DFT results

Crystal; Symmetry; Case; Theory; Remark; Initial-state Cu 2p binding-energy shift from the perfect crystal (one atom 1.4 Å from the defect's centre) [eV]; Initial-state Cu 2p binding-energy shift from the perfect crystal (one atom 2.6 Å from the defect's centre) [eV]; Initial-state Cu 2p binding-energy shift from the perfect crystal (mean over 2 atoms 2.7 Å from the defect's centre) [eV]; Initial-state Cu 2p binding-energy shift from the perfect crystal (mean over 2 atoms 3.0 Å from the defect's centre) [eV]; Initial-state Cu 2p binding-energy shift from the perfect crystal (one atom 3.1 Å from the defect's centre) [eV]; Initial-state Cu 2p binding-energy shift from the perfect crystal (mean over 2 atoms 3.2 Å from the defect's centre) [eV]
Cu2O; Pn-3m; interstitial H, charge +1; r²SCAN; such values missed their lab check, which had only other elements; 0.87; 0.54; 0.50; 0.60; 0.50; 0.43